According to r2SCAN+U, the (010) surface of MnB4O7 in Cmcm (terminated by O over 2 B, Mn, 4 O and 2 O, from the bulk band edges) has an EA of 0.79 eV.

At the DFT (r2SCAN) level, the (01-12) surface of skutterudite Co2Ge3S3 in R-3 (ending in half a plane of S over Ge2S2, from the bulk band edges) shows an EA of 4.13 eV.

According to hybrid DFT (HSE06), the (001) surface of Zn4CdSe5 in I-4m2 (terminated by half a plane of Cd over Se, from the bulk band edges) has an EA of 3.45 eV.

According to hybrid DFT (HSE06), the (0001) surface of NaBe4SbO7 in P63mc (ending in Sb over 4 O, from the bulk band edges) has an EA of 1.08 eV.

At the DFT (r2SCAN) level, the (010) surface of thenardite (Na2SO4) (terminated by 2 O over Na, from the bulk band edges) shows an EA of 1.53 eV.

At the DFT (r2SCAN) level, the (10-14) surface of RuMgLa2O6 in R-3 (terminated by 2 O over La2MgRuO2, from the bulk band edges) shows an EA of 3.93 eV.

According to hybrid DFT (HSE06), the (100) surface of Y3LaS6 in P21/m (terminated by S over Y and S, from the bulk band edges) has an EA of 3.79 eV.

At the hybrid DFT (HSE06) level, the (010) surface of BaSbF5 in Pbcm (terminated by 2 F over Sb, from the bulk band edges) shows an EA of 1.65 eV.

At the hybrid DFT (HSE06) level, the (100) surface of Tl2Au2P2Se6 in C2/m (ending in Se over Tl, from the bulk band edges) shows an EA of 3.86 eV.

At the DFT (r2SCAN) level, the (101) surface of Al2BaO4 in P212121 (terminated by Ba4O4 over O, from the bulk band edges) shows an EA of 0.37 eV.

According to DFT (r2SCAN), the (001) surface of Mg7Sr6H26 in C2/m (terminated by Sr over 2 H, from the bulk band edges) has an EA of 1.26 eV.

According to r2SCAN+rVV10, the (107) surface of Bi2Sr3BaO in I4mm (terminated by Bi over Sr (out of SrO) and Sr, from the bulk band edges) has an EA of 2.98 eV.

At the hybrid DFT (HSE06) level, the (10-11) surface of WO3 in R-3c (terminated by half a plane of O over O and W, from the bulk band edges) shows an EA of 7.89 eV. When WO3 (P21/c) is measured, the electron affinity is 6.4 eV.

According to r2SCAN+U, the (11-20) surface of CrInF6 in R-3 (terminated by F over F and F, from the bulk band edges) has an EA of 5.64 eV.

At the hybrid DFT (HSE06) level, the (001) surface of perovskite RhLaO3 (terminated by 2 O over O, from the bulk band edges) shows an EA of 3.19 eV.

At the DFT (r2SCAN) level, the (110) surface of Bi2SiO5 in Cmc21 (ending in Bi over O, from the bulk band edges) shows an EA of 1.77 eV.